DFT results

HSE06+D3 gives BaLi₄As₂ (space group R3̄m) a volume of 18.9 Å³/atom.

r²SCAN+rVV10 gives BeBa₂SiO₂N₂ (space group Cmc2₁) a volume of 14.2 Å³/atom.

r2SCAN predicts that the Mn₅SiB₂ (110) surface (space group I4/mcm) has a surface energy of 2.42 J/m2.

HSE06 predicts that Al4C3 (space group R-3c) has a theoretical band gap of 1.21 eV. Experimentally, Al4C3 (R-3m) has a band gap of 3.0 eV (approximate value).